Calculated properties

Co2PtNiAlSi (I2_12_12_1), -1% (100) biaxial strain
functional: SG4
mean density of states in a window of roughly ±0.4 eV centred on EF: 0.979 states/eV per atom
elastic strain energy: 2.259 meV atom⁻¹
mean in-plane stress (negative in compression): -2.665 GPa